According to PET-MAD-S 1.6 (machine-learned potential), KSn2As2 [R-3m] has a volume of 28.1 Å³/atom.
According to N12, MnAuLi [I4mm] (parallel spins) has a density of states within about 0.4 eV of the Fermi level of 0.554 states/eV per atom, a spin polarisation near the Fermi level of -49.39 % and a largest spin moment on one atom of 3.708 μB.
At the PBEsol+U+D3(BJ) level, LaLiF4 [P4/mmm] shows a volume of 13.6 Å³/atom.
At the hybrid DFT (HSE06) level, RbKOsO2F4 [Cm] (at 12 GPa) shows a calculated band gap of 3.17 eV.
According to DFT (PBEsol), WCo3Si5 [I-4m2] (-0.8% biaxial strain in the (001) plane) has a calculated band gap of 0.00 eV.
At the B3LYP level, Ga6AlBN4As4 [P1] shows a calculated smallest direct gap of 0.527 eV.
According to DFT (r2SCAN), SmBi2O4Cl [P4/mmm] (remark: doubtful: the cell isn't fully relaxed) has a net moment of 0.62 μB/atom.
According to hybrid DFT (HSE06), OsIn3 [P42/mnm] has a calculated band gap of 0.79 eV.
At the HSEsol level, Nb2AlN [P63/mmc] shows a calculated band gap of 0.00 eV.
At the DFT (r2SCAN) level, BaZrN2 [P4/nmm] (under uniaxial strain of +3% in the [001] direction) shows a mean electron mass of 0.34 m_e.
At the DFT (r2SCAN) level, Ni5Ag3In4 [P3m1] shows a lattice constant a of 4.394 Å, a lattice constant c of 11.09 Å, a density of 9.642 g/cm³, a mean distance to the nearest neighbour of 2.642 Å, a shortest distance from Ag to its first shell of neighbours of 2.618 Å and a longest distance from Ag to its first shell of neighbours of 3.269 Å.
At the DFT (r2SCAN) level, Y3Pd2In3 [P-62m] (-1.6% biaxial strain in the (0001) plane) shows a density of states within about 0.2 eV of the Fermi level of 0.614 states/eV per atom and a mean in-plane stress, positive in tension of -1.783 GPa.
At the DFT (r2SCAN) level, RbCrSe2O8 [P-3] (remark: doubtful) shows a mean electron mass of 3.52 m_e.
At the DFT (PBEsol) level, SnMgO2 [P21/m] shows a calculated band gap of 1.71 eV.
According to DFT (PBEsol), TiO2 [P41212] (remark: without LO-TO splitting) has a top optical phonon of 998 cm-1. In experiments on TiO2 (rutile, P42/mnm), the highest zone-centre phonon is 826 cm⁻¹ (B2g, highest Raman-active mode).
According to AM05, CePt [Pm-3m] (remark: doubtful: it includes the strain energy of another functional's geometry) has an energy of formation of -0.83 eV/atom. When CePt (Cmcm) is measured, the formation enthalpy is -207.6 kJ/mol, or -1.076 eV/atom (298 K, high temperature calorimetry).
According to hybrid DFT (HSE06), Mg4RhNi2Ag [R-3m] has a calculated band gap of 0.00 eV.
At the rSCAN level, PbCdS2 [P3m1] shows a volume of 29.8 Å³/atom.
At the WC level, a sheet of MgCl2 (+0.5% biaxial strain in its plane) shows an ionization energy of 8.30 eV.
At the DFT (LDA) level, CrZr2NbN4 [I-4m2] (no spin) shows a density of states within about 0.4 eV of the Fermi level of 0.726 states/eV per atom.
At the Stillinger-Weber (force field) level, Hg2Zn2STe3 [R3m] shows a bulk modulus of 52 GPa.
At the PET-OMat-S (machine-learned potential) level, CdSnSTe [I-4m2] (remark: without LO-TO splitting) shows a top optical phonon of 178 cm-1.
At the DFT (LDA) level, r-BN shows a mean electron mass of 0.50 m_e.
At the rev-vdW-DF2 level, RbCuGaF6 [P312] shows a net moment of 0.11 μB/atom.